Cd2P6O17 in P21/c; r2SCAN+SOC; valence-band spin splitting: 0.00 meV; spin-splitting parameter α of the valence band: 0.00 eV Å; CB spin splitting: 0.00 meV; spin-splitting coefficient α for conduction electrons: 0.00 eV Å
C11H16N2O2SiW in No. 2; r2SCAN+SOC; valence-band spin splitting: 0.00 meV; spin-splitting parameter α of the valence band: 0.00 eV Å; CB spin splitting: 0.00 meV; spin-splitting coefficient α for conduction electrons: 0.00 eV Å